Simulation summary

LaAuGe in P-6m2 by PET-OMat-S (machine-learned potential) → heat of formation -0.87 eV atom⁻¹
Y₂Cu₂Te in P6̄m2, No. 187 by MACE-MPA-0 (machine-learned potential) (remark: without LO-TO splitting) → maximum zone-center phonon frequency (no LO-TO splitting) 204 1/cm